Calculated properties

Formula & Space group & System & Method & Formation energy [eV/atom] \\
\hline
In2Al & Immm & - & r²SCAN & 0.2 \\
Heusler Rh2MnAl & - & - & r²SCAN & -0.8 \\
CuZr2MoN4 & P-1 & - & r²SCAN & -1.1 \\
BaHgGe2O6 & P-1 & - & r²SCAN & -1.9 \\
La4Cr4O11 & Pm & - & r2SCAN+U & -3.1 \\
Ag5SbPON & P1 & - & r2SCAN+rVV10 & -0.4 \\
Ca2NiMoO6 & P21/c & - & r2SCAN+U & -2.5 \\
Co2HfGe & Fm-3m & - & r²SCAN & -0.4 \\
Hf5Zn4 & I4/mmm & - & r²SCAN & -0.2 \\
Ba12Lu5Bi9O42 & C2/m & - & LDA & -2.4 \\
NbWMn6 & P4/mmm & - & r²SCAN & 0.1 \\
TlAuSe2 & P4/mbm & - & r²SCAN & -0.3 \\
Sr3Nb2As4 & P2 & - & r²SCAN & -1.0 \\
BiCuNi2O4 & P21/m & spin polarization neglected & r2SCAN+rVV10 & -1.0 \\
In3WN5 & P21 & - & r²SCAN & -0.1 \\
Pt2ScInTe5 & Pm & spin polarization neglected & r2SCAN+rVV10 & -0.6 \\